Crystal & Symmetry & Functional & Result \\
\hline
rhombohedral GaAl$_{3}$O$_{6}$ & R$\bar{3}$, no. 148 & r²SCAN & electric field gradient V$_{zz}$ at Ga 2.50 ×10²¹ V/m²; (V$_{xx}$ − V$_{yy}$)/V$_{zz}$ at the Ga site 0.00; size of the Ga NMR quadrupolar coupling C$_{Q}$ 10.3 MHz; highest NQR transition frequency for Ga 5.16 MHz \\
monoclinic Na$_{4}$Ga$_{2}$S$_{5}$ & P2$_{1}$/c, no. 14 & r²SCAN & hole effective mass along the b axis 0.73 m₀; hole effective mass along a direction 29° from [101] 2.6 m₀; hole effective mass along a direction 17° from [10$\bar{1}$] 6.6 m₀ \\